Computed values

## ZrS2 (R-3m)
PBEsol results
calculated band gap: 0.7 eV
experiment: ZrS2 (phase not stated): band gap 1.7 eV (bulk)